Within ωB97M-V/SMD//B3LYP-D4, the aqueous cleavage of the Si-O bond of SiF2-O in the ring SiF2O(SiH2O)3 (a cluster model of SiO2) by HF (3 further explicit waters, etchant at 1 mol/L, associative path) (remark: this method missed its lab check) is found to have a ΔE(IM3, adduct) relative to separated reactants of -48.0 kJ/mol, a ΔE_elec of adduct IM4 relative to the isolated reactants of -48.2 kJ/mol, a relative electronic energy of TS4 (Si–O bond breaking, separated reactants set to zero) of -30.2 kJ/mol and an electronic energy of the product complex relative to the isolated reactants of -44.2 kJ/mol.

the aqueous cleavage of the Hf-O bond of Hf(OH)3-OHf(OH)3 (a cluster model of HfO2) by H2O2 (keeping its O-O bond) (3 further explicit waters, etchant at 1 mol/L, a path on which the metal first binds the new group) was studied in ωB97M-V/SMD//B3LYP-D4 (remark: this method missed its lab check; includes the metal's uptake of water; the metal may hold too few waters; forms with a further bridge, which can be much lower, were left out), where its electronic energy of the third intermediate relative to the separated reactants (with the bond whole and a new group other than water on the metal) equals -177.7 kJ/mol, its electronic energy of the fourth transition state relative to the separated reactants (2 H transfers) equals -115.6 kJ/mol, its electronic energy of the fourth intermediate relative to the separated reactants (with the bond whole and a new group other than water on the metal) equals -128.0 kJ/mol, its ΔE_el(TS5, Hf–O cleavage) vs. separated reactants equals -117.8 kJ/mol and its electronic energy of the product complex relative to the isolated reactants equals -118.6 kJ/mol.

the aqueous cleavage of the Si-O bond of SiF3-OAs(OH)2 (a cluster model of arsenic-doped oxide) by HF2⁻ (3 further explicit waters, etchant at 1 mol/L, associative path) was studied in ωB97M-V/SMD//B3LYP-D4 (remark: this method missed its lab check), where its ΔE(IM3, adduct) relative to separated reactants equals -95.4 kJ/mol, its electronic energy of the fourth transition state relative to the separated reactants (Si-F forms and H transfer) equals -73.1 kJ/mol, its ΔE_elec of adduct IM4 relative to the isolated reactants equals -105.4 kJ/mol, its electronic energy of the fifth transition state relative to the separated reactants (3 H transfers) equals -104.0 kJ/mol, its E_el(INT5, adduct) − E_el(separated reactants) equals -129.3 kJ/mol and its electronic energy of the sixth transition state relative to the separated reactants (Si-O breaks) equals -98.8 kJ/mol.

Within ωB97M-V/SMD//B3LYP-D4, the Si–N bond-breaking reaction of Si(NH2)3-N(SiH3)2 (a cluster representing silicon nitride) with HF and H3PO4 in water (3 further explicit waters, etchant at 1 mol/L, its parts already together, associative path) (remark: this method missed its lab check) is found to have a ΔE(IM3, adduct) relative to separated reactants of -226.1 kJ/mol, an electronic energy of TS4 (H transfer) relative to the separated reactants of -170.2 kJ/mol, a ΔE_elec of adduct IM4 relative to the isolated reactants of -183.8 kJ/mol, a ΔE_el(TS5, Si–N cleavage) vs. separated reactants of -156.5 kJ/mol and an electronic energy of the product complex relative to the isolated reactants of -204.3 kJ/mol.

Within ωB97M-V/SMD//B3LYP-D4, the silicon nitride wet-etch step in which H2O cleaves the Si-N bond of the model cluster Si(NH2)2F-NHSiH3 in aqueous solution (1 further explicit water, in pure water, associative path) (remark: this method missed its lab check) is found to have a ΔE(IM3, adduct) relative to separated reactants of -36.9 kJ/mol, a relative electronic energy of TS4 (Si–N bond breaking, separated reactants set to zero) of -21.4 kJ/mol and an electronic energy of the product complex relative to the isolated reactants of -112.8 kJ/mol.

Within ωB97M-V/SMD//B3LYP-D4, water-induced Ge–O bond scission in aqueous Ge(OGeH3)(OH)2-OGeH3 (a molecular model of GeO2) (3 further explicit waters, in pure water, associative path) (remark: this method missed its lab check) is found to have a ΔE(IM3, adduct) relative to separated reactants of -26.0 kJ/mol, a relative electronic energy of TS4 (Ge–O bond breaking, separated reactants set to zero) of -22.8 kJ/mol and an electronic energy of the product complex relative to the isolated reactants of -34.6 kJ/mol.

the aqueous cleavage of the Si-O bond of Si(OH)F2-OSi(OH)3 (a cluster model of SiO2) by HF2⁻ with NH4⁺ (3 further explicit waters, etchant at 1 mol/L, its parts already together, associative path) was studied in ωB97M-V/SMD//B3LYP-D4 (remark: this method missed its lab check), where its ΔE(IM3, adduct) relative to separated reactants equals -88.9 kJ/mol, its relative electronic energy of TS4 (Si–O bond breaking, separated reactants set to zero) equals -87.9 kJ/mol and its electronic energy of the product complex relative to the isolated reactants equals -99.6 kJ/mol.

Within ωB97M-V/SMD//B3LYP-D4, the aqueous cleavage of the Si-N bond of Si(SiH3)(NH2)2-NHSiH3 (a cluster model of silicon-rich nitride) by HF with H3O⁺ (3 further explicit waters, etchant at 1 mol/L, its parts already together, associative path) (remark: this method missed its lab check) is found to have a ΔE(IM3, adduct) relative to separated reactants of -154.6 kJ/mol, an electronic energy of the fourth transition state relative to the separated reactants (2 H transfers) of -146.0 kJ/mol, a ΔE_elec of adduct IM4 relative to the isolated reactants of -214.6 kJ/mol, a ΔE_el(TS5, Si–N cleavage) vs. separated reactants of -190.7 kJ/mol and an electronic energy of the product complex relative to the isolated reactants of -210.9 kJ/mol.

the reaction of the HF2⁻ anion with SiF3–GeH3 (model compound for SiGe) that cleaves the Si–Ge linkage in water (3 further explicit waters, etchant at 1 mol/L, associative path) was studied in ωB97M-V/SMD//B3LYP-D4 (remark: this method missed its lab check), where its electronic energy of the third intermediate relative to the separated reactants (with the bond broken and a new group on the center) equals -62.6 kJ/mol and its electronic energy of the fourth transition state relative to the separated reactants (2 H transfers) equals -54.1 kJ/mol.

Within ωB97M-V/SMD//B3LYP-D4, the aqueous cleavage of the B-N bond of B(NH2)(OH)-NHB(NH2)2 (a cluster model of boron nitride) by acid hydrolysis with H3O⁺ (3 further explicit waters, etchant at 1 mol/L, associative path) (remark: this method missed its lab check) is found to have a ΔE(IM3, adduct) relative to separated reactants of -129.1 kJ/mol, a relative electronic energy of TS4 (B–N bond breaking, separated reactants set to zero) of -90.1 kJ/mol and an electronic energy of the product complex relative to the isolated reactants of -107.4 kJ/mol.

Within ωB97M-V/SMD//B3LYP-D4, the aqueous cleavage of the Ge-O bond of Ge(OH)2F-OGe(OH)3 (a cluster model of GeO2) by HF (3 further explicit waters, etchant at 1 mol/L, associative path) (remark: this method missed its lab check) is found to have a ΔE(IM3, adduct) relative to separated reactants of -79.7 kJ/mol, an electronic energy of TS4 (H transfer) relative to the separated reactants of -64.6 kJ/mol, a ΔE_elec of adduct IM4 relative to the isolated reactants of -63.6 kJ/mol, an electronic energy of the fifth transition state relative to the separated reactants (H transfer) of -53.3 kJ/mol, an E_el(INT5, adduct) − E_el(separated reactants) of -58.7 kJ/mol and an electronic energy of the sixth transition state relative to the separated reactants (Ge-O breaks) of -57.4 kJ/mol.

the aqueous cleavage of the Si-O bond of Si(OSi(OH)3)2F-OSi(OH)3 (a cluster model of SiO2) by water (3 further explicit waters, in pure water, associative path) was studied in ωB97M-V/SMD//B3LYP-D4 (remark: this method missed its lab check), where its ΔE(IM3, adduct) relative to separated reactants equals -13.2 kJ/mol, its relative electronic energy of TS4 (Si–O bond breaking, separated reactants set to zero) equals -12.6 kJ/mol and its electronic energy of the product complex relative to the isolated reactants equals -44.1 kJ/mol.

Within ωB97M-V/SMD//B3LYP-D4, aqueous-phase Si–O bond scission in the SiO2 cluster model Si(OSiH3)(OH)2-OSiH3 by HF in the presence of HCl (3 further explicit waters, etchant at 1 mol/L, its parts already together, associative path) (remark: this method missed its lab check) is found to have a ΔE(IM3, adduct) relative to separated reactants of -48.0 kJ/mol, a relative electronic energy of TS4 (Si–O bond breaking, separated reactants set to zero) of -45.7 kJ/mol and an electronic energy of the product complex relative to the isolated reactants of -69.1 kJ/mol.

water-induced Si–O bond scission in aqueous Si(OH)2F-OSiH3 (a molecular model of SiO2) (3 further explicit waters, in pure water, associative path) was studied in ωB97M-V/SMD//B3LYP-D4 (remark: this method missed its lab check), where its ΔE(IM3, adduct) relative to separated reactants equals -9.2 kJ/mol, its relative electronic energy of TS4 (Si–O bond breaking, separated reactants set to zero) equals -6.9 kJ/mol and its electronic energy of the product complex relative to the isolated reactants equals -30.4 kJ/mol.

Within ωB97M-V/SMD//B3LYP-D4, the aqueous cleavage of the Si-O bond of Si(OH)3-OGe(OH)3 (a cluster model of SiGe's oxide) by water (helped by H3PO4) (3 further explicit waters, etchant at 1 mol/L, associative path) (remark: this method missed its lab check) is found to have a ΔE(IM3, adduct) relative to separated reactants of -11.6 kJ/mol, a relative electronic energy of TS4 (Si–O bond breaking, separated reactants set to zero) of -6.2 kJ/mol and an electronic energy of the product complex relative to the isolated reactants of -52.6 kJ/mol.

Within ωB97M-V/SMD//B3LYP-D4, the aqueous cleavage of the Si-O bond of Si(OH)F2-OSiH3 (a cluster model of SiO2) by HF2⁻ (6 further explicit waters, etchant at 1 mol/L, associative path) (remark: this method missed its lab check) is found to have a ΔE(IM3, adduct) relative to separated reactants of -71.9 kJ/mol, a relative electronic energy of TS4 (Si–O bond breaking, separated reactants set to zero) of -63.5 kJ/mol and an electronic energy of the product complex relative to the isolated reactants of -78.8 kJ/mol.

the aqueous cleavage of the Si-N bond of Si(SiH3)(NH2)2-NHSiH3 (a cluster model of silicon-rich nitride) by acid hydrolysis with H3O⁺ (3 further explicit waters, etchant at 1 mol/L, associative path) was studied in ωB97M-V/SMD//B3LYP-D4 (remark: this method missed its lab check), where its ΔE(IM3, adduct) relative to separated reactants equals -133.6 kJ/mol and its electronic energy of the product complex relative to the isolated reactants equals -177.6 kJ/mol.

Ti–O bond cleavage in Ti(OH)2F-OTi(OH)3 (a cluster model of TiO2) by H2O2 in aqueous solution with the reagent's O–O bond left intact (3 further explicit waters, etchant at 1 mol/L, a path on which the metal first binds the new group) was studied in ωB97M-V/SMD//B3LYP-D4 (remark: this method missed its lab check; includes the metal's uptake of water; the metal may hold too few waters; forms with a further bridge, which can be much lower, were left out), where its electronic energy of the third intermediate relative to the separated reactants (with the bond whole and a new group other than water on the metal) equals -126.4 kJ/mol, its electronic energy of TS4 (H transfer) relative to the separated reactants equals -79.2 kJ/mol, its electronic energy of the fourth intermediate relative to the separated reactants (with the bond whole and a new group other than water on the metal) equals -123.9 kJ/mol, its ΔE_el(TS5, Ti–O cleavage) vs. separated reactants equals -92.4 kJ/mol and its electronic energy of the product complex relative to the isolated reactants equals -87.9 kJ/mol.

the aqueous cleavage of the Hf-O bond of Hf(OH)3-OHf(OH)3 (a cluster model of HfO2) by H2PO4⁻ (3 further explicit waters, etchant at 1 mol/L, a path on which the metal first binds the new group) was studied in ωB97M-V/SMD//B3LYP-D4 (remark: this method missed its lab check; includes the metal's uptake of water; the metal may hold too few waters; forms with a further bridge, which can be much lower, were left out), where its electronic energy of the third intermediate relative to the separated reactants (with the bond whole and a new group other than water on the metal) equals -199.0 kJ/mol, its relative electronic energy of TS4 (Hf–O bond breaking, separated reactants set to zero) equals -141.6 kJ/mol and its electronic energy of the product complex relative to the isolated reactants equals -152.7 kJ/mol.

Within ωB97M-V/SMD//B3LYP-D4, Si–N bond cleavage in the silicon nitride cluster model Si(NH2)3-N(SiH3)2 by HF with acetic acid in aqueous solution (3 further explicit waters, etchant at 1 mol/L, its parts already together, associative path) (remark: this method missed its lab check) is found to have a ΔE(IM3, adduct) relative to separated reactants of -141.5 kJ/mol, an electronic energy of TS4 (H transfer) relative to the separated reactants of -131.6 kJ/mol, a ΔE_elec of adduct IM4 relative to the isolated reactants of -145.4 kJ/mol, an electronic energy of the fifth transition state relative to the separated reactants (H transfer) of -119.0 kJ/mol, an E_el(INT5, adduct) − E_el(separated reactants) of -143.9 kJ/mol and an electronic energy of the sixth transition state relative to the separated reactants (Si-N breaks) of -126.3 kJ/mol.

Within ωB97M-V/SMD//B3LYP-D4, the aqueous cleavage of the Si-N bond of Si(NH2)3-NHSiH3 (a cluster model of silicon nitride) by two HF (3 further explicit waters, etchant at 1 mol/L, its parts already together, associative path) (remark: this method missed its lab check) is found to have a ΔE(IM3, adduct) relative to separated reactants of -184.7 kJ/mol, an electronic energy of TS4 (H transfer) relative to the separated reactants of -146.5 kJ/mol, a ΔE_elec of adduct IM4 relative to the isolated reactants of -148.7 kJ/mol, an electronic energy of the fifth transition state relative to the separated reactants (H transfer) of -133.4 kJ/mol, an E_el(INT5, adduct) − E_el(separated reactants) of -150.3 kJ/mol and an electronic energy of the sixth transition state relative to the separated reactants (Si-N breaks) of -136.9 kJ/mol.

Within ωB97M-V/SMD//B3LYP-D4, the aqueous HO2⁻ etch step that breaks the Ga-O bond of the Ga2O3 model cluster Ga(OH)2(H2O)-OGa(OH)2(H2O) but not the etchant's O-O bond (3 further explicit waters, etchant at 1 mol/L, a path on which the metal first binds the new group) (remark: this method missed its lab check; includes the metal's uptake of water; the metal may hold too few waters; forms with a further bridge, which can be much lower, were left out) is found to have an electronic energy of the third intermediate relative to the separated reactants (with the bond whole and a new group other than water on the metal) of -136.9 kJ/mol, a relative electronic energy of TS4 (Ga–O bond breaking, separated reactants set to zero) of -97.9 kJ/mol and an electronic energy of the product complex relative to the isolated reactants of -114.6 kJ/mol.

the aqueous etch step in which acid hydrolysis with H3O⁺ breaks the Si-N bond of Si(NH2)2-NH in silicon nitride modeled as the ring cluster Si(NH2)2NH(SiH2NH)2 (3 further explicit waters, etchant at 1 mol/L, associative path) was studied in ωB97M-V/SMD//B3LYP-D4 (remark: this method missed its lab check), where its ΔE(IM3, adduct) relative to separated reactants equals -144.3 kJ/mol, its electronic energy of TS4 (H transfer) relative to the separated reactants equals -76.7 kJ/mol, its ΔE_elec of adduct IM4 relative to the isolated reactants equals -78.2 kJ/mol, its electronic energy of the fifth transition state relative to the separated reactants (H transfer) equals -75.7 kJ/mol, its E_el(INT5, adduct) − E_el(separated reactants) equals -100.5 kJ/mol and its electronic energy of the sixth transition state relative to the separated reactants (Si-N breaks) equals -89.4 kJ/mol.

the aqueous cleavage of the Si-O bond of SiF3-OGe(OH)3 (a cluster model of SiGe's oxide) by water (helped by H3PO4) (3 further explicit waters, etchant at 1 mol/L, associative path) was studied in ωB97M-V/SMD//B3LYP-D4 (remark: this method missed its lab check), where its ΔE(IM3, adduct) relative to separated reactants equals -58.4 kJ/mol, its electronic energy of TS4 (H transfer) relative to the separated reactants equals -41.6 kJ/mol, its ΔE_elec of adduct IM4 relative to the isolated reactants equals -62.9 kJ/mol, its electronic energy of the fifth transition state relative to the separated reactants (H transfer) equals -46.9 kJ/mol, its E_el(INT5, adduct) − E_el(separated reactants) equals -47.6 kJ/mol and its electronic energy of the sixth transition state relative to the separated reactants (Si-O breaks) equals -44.5 kJ/mol.

Within ωB97M-V/SMD//B3LYP-D4, the aqueous cleavage of the Si-N bond of Si(NH2)2(OH)-NHSiH3 (a cluster model of silicon nitride) by acid hydrolysis with H3O⁺ (3 further explicit waters, etchant at 1 mol/L, associative path) (remark: this method missed its lab check) is found to have a ΔE(IM3, adduct) relative to separated reactants of -118.5 kJ/mol, an electronic energy of the fourth transition state relative to the separated reactants (2 H transfers) of -84.0 kJ/mol, a ΔE_elec of adduct IM4 relative to the isolated reactants of -167.6 kJ/mol, a ΔE_el(TS5, Si–N cleavage) vs. separated reactants of -142.8 kJ/mol and an electronic energy of the product complex relative to the isolated reactants of -188.4 kJ/mol.

Within ωB97M-V/SMD//B3LYP-D4, the reaction of the HF2⁻ anion with Si(NH2)3–NHSi(CH3)3 (model compound for SiCN) that cleaves the Si–N linkage in water (3 further explicit waters, etchant at 1 mol/L, associative path) (remark: this method missed its lab check) is found to have a ΔE(IM3, adduct) relative to separated reactants of -82.6 kJ/mol, a relative electronic energy of TS4 (Si–N bond breaking, separated reactants set to zero) of -63.7 kJ/mol and an electronic energy of the product complex relative to the isolated reactants of -88.9 kJ/mol.

the hydrolytic scission of the Si–N linkage of Si(NH2)2F-NHSiH3, a molecular model of silicon nitride, facilitated by F⁻ in aqueous medium (3 further explicit waters, etchant at 1 mol/L, associative path) was studied in ωB97M-V/SMD//B3LYP-D4 (remark: this method missed its lab check), where its ΔE(IM3, adduct) relative to separated reactants equals -56.5 kJ/mol, its relative electronic energy of TS4 (Si–N bond breaking, separated reactants set to zero) equals -46.5 kJ/mol and its electronic energy of the product complex relative to the isolated reactants equals -106.7 kJ/mol.

Within ωB97M-V/SMD//B3LYP-D4, the two-HF pathway for Si–O cleavage in the Si(OH)F2-OSiH3 model of SiO2 in aqueous solution (3 further explicit waters, etchant at 1 mol/L, its parts already together, associative path) (remark: this method missed its lab check; a structure keeps a stray imaginary mode) is found to have a ΔE(IM3, adduct) relative to separated reactants of -50.7 kJ/mol.

Within ωB97M-V/SMD//B3LYP-D4, Si–N bond rupture upon H3PO4 attack on the silicon nitride model compound Si(NH2)F2-N(SiH3)2 in aqueous media (3 further explicit waters, etchant at 1 mol/L, associative path) (remark: this method missed its lab check) is found to have a ΔE(IM3, adduct) relative to separated reactants of -107.8 kJ/mol, an electronic energy of TS4 (H transfer) relative to the separated reactants of -88.3 kJ/mol, a ΔE_elec of adduct IM4 relative to the isolated reactants of -108.8 kJ/mol, an electronic energy of the fifth transition state relative to the separated reactants (H transfer) of -108.1 kJ/mol, an E_el(INT5, adduct) − E_el(separated reactants) of -128.4 kJ/mol and an electronic energy of the sixth transition state relative to the separated reactants (Si-N breaks) of -101.6 kJ/mol.

Within ωB97M-V/SMD//B3LYP-D4, the aqueous hydrolysis of the Si-O bond of Si(NH2)3-OSiH3 (SiON cluster model) assisted by H3PO4 (3 further explicit waters, etchant at 1 mol/L, associative path) (remark: this method missed its lab check) is found to have a ΔE(IM3, adduct) relative to separated reactants of -141.7 kJ/mol, an electronic energy of TS4 (H transfer) relative to the separated reactants of -120.7 kJ/mol, a ΔE_elec of adduct IM4 relative to the isolated reactants of -127.9 kJ/mol, an electronic energy of the fifth transition state relative to the separated reactants (Si-O forms and H transfer) of -105.5 kJ/mol, an E_el(INT5, adduct) − E_el(separated reactants) of -186.6 kJ/mol and an electronic energy of the sixth transition state relative to the separated reactants (Si-O breaks and H transfer) of -106.2 kJ/mol.

Ge–O bond cleavage in Ge(OH)F2-OGe(OH)3 (a cluster model of GeO2) by H2O2 in aqueous solution with the reagent's O–O bond left intact (3 further explicit waters, etchant at 1 mol/L, associative path) was studied in ωB97M-V/SMD//B3LYP-D4 (remark: this method missed its lab check), where its ΔE(IM3, adduct) relative to separated reactants equals -61.4 kJ/mol, its electronic energy of TS4 (H transfer) relative to the separated reactants equals -48.8 kJ/mol, its ΔE_elec of adduct IM4 relative to the isolated reactants equals -61.9 kJ/mol, its ΔE_el(TS5, Ge–O cleavage) vs. separated reactants equals -50.5 kJ/mol and its electronic energy of the product complex relative to the isolated reactants equals -55.7 kJ/mol.

Within ωB97M-V/SMD//B3LYP-D4, the acetic acid attack in water that cleaves the In–P bond of an In(OH)2(H2O)-PH2 cluster used to model InP (3 further explicit waters, etchant at 1 mol/L, a path on which the metal first binds the new group) (remark: this method missed its lab check; includes the metal's uptake of water; the metal may hold too few waters) is found to have an electronic energy of the third intermediate relative to the separated reactants (with the bond whole and a new group other than water on the metal) of -66.7 kJ/mol, a relative electronic energy of TS4 (In–P bond breaking, separated reactants set to zero) of -60.0 kJ/mol and an electronic energy of the product complex relative to the isolated reactants of -59.7 kJ/mol.